Simulation summary

- CaAuBi (space group No. 129): WC density of states N(E) averaged over approximately E_F ± 0.2 eV 0.258 states/eV per atom
- Ta5W4Mo (space group P4/mmm), +3% uniaxial strain along [110]: optB88-vdW density of states N(E) averaged over approximately E_F ± 0.2 eV 0.656 states/eV per atom
- TiTa2Fe3 (space group No. 123): r2SCAN (remark: doubtful) density of states N(E) averaged over approximately E_F ± 0.2 eV 0.598 states/eV per atom, electron spin polarization in an energy window around E_F 50.03 %, largest atomic spin magnetic moment 1.530 μB, orbital magnetic moment of the most magnetic element 0.024 μB
- BaSr4Y4 (space group I4/mmm): PBEsol density of states N(E) averaged over approximately E_F ± 0.2 eV 1.823 states/eV per atom, G_H 9.66 GPa, E_VRH 25.15 GPa, elastic stiffness constant C11 37.95 GPa, elastic stiffness constant C12 5.71 GPa, elastic stiffness constant C13 19.22 GPa
- Mg4Rh2PtAu (space group No. 166): r2SCAN density of states N(E) averaged over approximately E_F ± 0.2 eV 0.155 states/eV per atom
- LaPdPb2 (space group Cmcm): BEEF-vdW density of states N(E) averaged over approximately E_F ± 0.2 eV 0.493 states/eV per atom
- Au2SnSb2 (space group R-3m): r2SCAN density of states N(E) averaged over approximately E_F ± 0.2 eV 0.442 states/eV per atom
- Ti3Nb2Cr2 (space group No. 12): HSE06 density of states N(E) averaged over approximately E_F ± 0.2 eV 0.774 states/eV per atom
- Mn2Ga3 (space group No. 164), -3.6% biaxial strain parallel to (0001), zero out-of-plane strain: MS2 density of states N(E) averaged over approximately E_F ± 0.2 eV 0.599 states/eV per atom, electron spin polarization in an energy window around E_F 29.27 %, largest atomic spin magnetic moment 1.706 μB
- FeRh4ZnCd2 (space group No. 123): HSE12 (remark: not the ground state) density of states N(E) averaged over approximately E_F ± 0.2 eV 0.293 states/eV per atom, electron spin polarization in an energy window around E_F -50.68 %, largest atomic spin magnetic moment 3.823 μB
- In3GaAs2Sb2 (space group No. 6): WC density of states N(E) averaged over approximately E_F ± 0.2 eV 0.069 states/eV per atom
- SrCaIrRh3 (space group No. 160), +3% biaxial strain parallel to (11-20), zero out-of-plane strain: vdW-DF density of states N(E) averaged over approximately E_F ± 0.2 eV 1.125 states/eV per atom
- Y2SnC (space group No. 194), under uniaxial strain of -1.2% in the [11-20] direction: HSE06 density of states N(E) averaged over approximately E_F ± 0.2 eV 0.286 states/eV per atom, E(ε) − E(0) 1.555 meV atom⁻¹, tension-positive uniaxial stress -1.754 GPa
- CaPdPO6 (space group No. 149), at the lattice parameters of BaPdPO6: r2SCAN (remark: doubtful: the average over energy may be far from the value at the Fermi level itself, and can even change the other way) density of states N(E) averaged over approximately E_F ± 0.2 eV 0.603 states/eV per atom
- Cu3SbSe4 (space group No. 121): rSCAN density of states N(E) averaged over approximately E_F ± 0.2 eV 0.254 states/eV per atom
- W2MoPt (space group No. 166): BEEF-vdW density of states N(E) averaged over approximately E_F ± 0.2 eV 0.862 states/eV per atom, Fermi-surface average of v_F 4.183 10⁵ m/s